Calculated properties

According to HSE06, Al6AsSb5 in C2 has a theoretical widest gap near the Fermi level of 1.691 eV and a theoretical gap between filled and empty levels of 1.691 eV. According to HSE06, a neutral O vacancy (next to 4 La) in La3Y2LuO9 in P3m1 (45-atom cell) has a theoretical widest gap near the Fermi level of 3.712 eV and a theoretical gap between filled and empty levels of 1.068 eV. At the LDA level, a La atom occupying a Sc lattice site (LaSc) in KNa2ScBr6 in R3 (sublattice concentration 1/4) shows a theoretical widest gap near the Fermi level of 3.269 eV and a theoretical gap between filled and empty levels of 3.269 eV. According to B1WC, a neutral H vacancy (VH) (site 1 of 2) in Y2H2BrI3 in P3m1 (32-atom simulation cell) has a theoretical widest gap near the Fermi level of 1.787 eV, a theoretical gap between filled and empty levels of 1.177 eV, a net spin moment of the cell of 1 μB and a largest spin moment on one atom of 0.169 μB. According to HSE06, a Bi atom occupying a S lattice site (BiS) (site 7 of 8) in ZnS in P3m1 (sublattice concentration 1/24) (remark: doubtful: a missing or small moment may come from starting with too little spin, or none) has a theoretical widest gap near the Fermi level of 1.804 eV, a net spin moment of the cell of 0.000 μB and a largest spin moment on one atom of 0.000 μB. Experiment gives undoped ZnS (phase not stated) a band gap of 3.68 eV (300 K, direct). According to HSE06+D3(BJ), Br substituting for S (site 1 of 3) in TeS in P1 (3.7% Br) has a theoretical widest gap near the Fermi level of 0.867 eV and a theoretical gap between filled and empty levels of 0.000 eV. According to HSE06, Pb3S2Se in Cm has a theoretical widest gap near the Fermi level of 0.914 eV and a theoretical gap between filled and empty levels of 0.914 eV. According to r²SCAN+rVV10, an Ir atom occupying a Be lattice site (IrBe) in orthorhombic BeSiN2 in Pna2_1 (sublattice concentration 1/8) (remark: doubtful) has a theoretical widest gap near the Fermi level of 1.903 eV.